Computed values

Calculations on the reaction [C4H12NSi]* + Ru(dmbd)(CO)3 → [C4H12NSi]Ru(dmbd)(CO)2* + CO (Ru(dmbd)(CO)3 = tricarbonyl(2,3-dimethylbutadiene)ruthenium) at a full inhibitor layer of bis(dimethylamino)dimethylsilane (bound by SiMe2(NMe2)2 + H* → SiC4H12N* + C2H7N; 0.7 per nm²) on SiOCH model surface of methylated a-SiO<sub>2</sub> (2.8 Si-CH<sub>3</sub>/nm², 1.4 OH/nm²) (1.45 nm² cell, gas at 10 Pa) with transition-state theory on ωB97M-V//r2SCAN+rVV10 (remark: not checked against measurements; an unconfirmed saddle; one patch of a glass that a learned potential made; the slab may have a lower form; with estimated vibrations) yield a log10 of the net rate per site in s⁻¹, ignoring competing reactions (150 °C) of -17.1, a log10 of the net rate per site in s⁻¹, ignoring competing reactions (250 °C) of -14.4 and a log10 of the net rate per site in s⁻¹, ignoring competing reactions (350 °C) of -12.5. With PBEsol on r2SCAN+rVV10 geometries, we obtain for a free-standing (001) slab of tetragonal (P42/nmc) HfO<sub>2</sub> with 8 cation layers (indexed on a 3.6 × 3.6 × 5.2 Å cell, in-plane lattice relaxed, with areas as cut, bare) (remark: not checked against measurements) an energy of the crystal that it was cut from relative to the bulk monoclinic (P21/c) phase of 134.8 meV per cation. Calculations on Sc-doped wurtzite GaN with Sc on 50% of cation sites ((0001) film at -2% biaxial strain, one quasi-random Ga24Sc24N48 cell) with r2SCAN+rVV10 (remark: not checked against measurements) yield a lattice constant a of 3.315 Å and a lattice constant c of 5.258 Å. Calculations on an O atom (neighbours Ga at 1.83 Å (which has 5 O), In at 2.11 Å (5 O), In at 2.20 Å (6 O)) in InGaZnO<sub>4</sub> (amorphous, quench rate = 3 K/ps) (defect-free, quenched sample 1) with r2SCAN (remark: not checked against measurements; a learned potential made the glass) yield an initial-state O 1s binding-energy shift (relative to its element's mean in the defect-free film) of -0.86 eV. Calculations on the reaction CH2CHCH* → CHCHCH* + H* on Al-terminated RuAl(100) with rev-vdW-DF2 (remark: not checked against measurements) yield a reaction energy (each species adsorbed separately) of 0.11 eV. With HSE06, we obtain for a Si dangling bond (backed by two Si and one Ge, a model of the Pb1 centre) near the interface of SiO<sub>2</sub> on pseudomorphic Si<sub>0.5</sub>Ge<sub>0.5</sub>(001) with the in-plane lattice constant of Si (1.0 Å into the Si0.5Ge0.5 from interface 1) (remark: one site in one model) a net spin moment (charge state +1) of 0.00 μB, a length of the Si atom's shortest bond, to Si (charge state +1) of 2.269 Å and an intrinsic atomic orbital (IAO) charge of the Si atom (charge state +1) of 0.15 e. Calculations on the point defect Al<sub>Sn</sub> in tetragonal rutile tin dioxide (charge -1, no free-carrier scattering, 1e20 defects/cm³) with PBEsol (partly with r2SCAN force constants) + T-matrix and Boltzmann transport (remark: the same calculation in r2SCAN missed its lab check on dopants that give free carriers; the defect's scattering is probably a little low) yield a lattice thermal conductivity at 300 K (perpendicular to c) of 28.0 W/(m K) and a lattice thermal conductivity at 300 K (along c) of 39.0 W/(m K). Calculations on a free-standing (101) film of 8 cation layers cut from polar orthorhombic (Pca21) Hf0.5Zr0.5O2 (polar axis c, Hf and Zr in alternate planes, with 1 × (OH⁻ added on the positive face and H⁺ added on the negative face) per 37 Å² cell) with one-shot HSE06 on r2SCAN+rVV10 orbitals and geometries (remark: this method missed its lab check; sensitive to the arrangement of H; the k-mesh can miss a band edge) yield an ionisation energy (from the bulk band edge, polarization's positive face) of 7.03 eV and an ionisation energy (from the bulk band edge, polarization's negative face) of 6.88 eV.